{"compound": "clean MgO(100)", "system": "etch step SOCl2(g) → Cl (on 1 Mg) + SOCl (on 2 Mg and 1 O), with the surface's Mg-O parted (SOCl2 breaking its S-Cl bond), simulation cell of 1.41 nm²", "method": "r2SCAN+rVV10", "chlorine–sulfur separation in the transition state for the bond that breaks [angstrom]": 2.58}